Computed values

crystal	case	theory	remark	log10 of the upper limit to the high-pressure-limit rate constant (s⁻¹) at 200 °C	log10 of the upper limit to the high-pressure-limit rate constant (s⁻¹) at 300 °C	log10 of the upper limit to the high-pressure-limit rate constant (s⁻¹) at 400 °C
the gas-phase reaction [Zn(NHtBu)2]2 → 2 Zn(NHtBu)2	-	a collision-limit estimate on PBE0-D3(BJ)	not checked against measurements	4.0	7.0	9.2
the gas-phase reaction Mo(CO)5(thf) → Mo(CO)5 + THF	thf: tetrahydrofuran	a collision-limit estimate on CCSD(T)//PBE0-D3(BJ)	not checked against measurements	6.1	8.3	9.8
gas-phase reaction AlCl3(NHMe2) → AlCl3 + HNMe2	-	a collision-limit estimate on r²SCAN-D4//PBE0-D3(BJ)	not checked against measurements	-1.3	2.1	4.6
gas-phase reaction WCl2(OiPr)4 → WCl(OiPr)4 + Cl	-	a collision-limit estimate on r²SCAN-D4//PBE0-D3(BJ)	not checked against measurements	-21.9	-15.1	-10.3